When a Si DB backed by three Si atoms near the Si(001)/HfO2 interface (0.7 Å into the Si from interface 2, the lower (001) face of Si against HfO2, total charge 0, reaction: Si-Cl + H2O → Si-OH + HCl) is calculated with r2SCAN meta-GGA (remark: one path at one site in one model; an end point may not be fully relaxed; the path dips below its end; not checked against measurements), the energy of the final state relative to the neutral passivated site alone and H2O in the gas is -0.02 eV.
We ran RPBE on a Ge DB backed by three Ge atoms near the Ge(001)/Al2O3 interface (0.7 Å into the Ge from interface 1, the upper (001) face of Ge against Al2O3, total charge 0, reaction: Ge-H + H2O → Ge-OH + H2) (remark: one path at one site in one model; an end point may not be fully relaxed; not checked against measurements) and found that its energy of the final state relative to the neutral passivated site alone and H2O in the gas is 1.15 eV.
We ran HSE06 hybrid DFT on Ge_2O≡Ge dangling bond near the Ge(001)/HfO2 interface (0.4 Å into the Ge from interface 2, the lower (001) face of Ge against HfO2, total charge 0, reaction: Ge-H + H2O → Ge-OH + H2) (remark: one path at one site in one model; an end point may not be fully relaxed; may include a change elsewhere in the stack; not checked against measurements) and found that its energy of the final state relative to the neutral passivated site alone and H2O in the gas is 0.04 eV.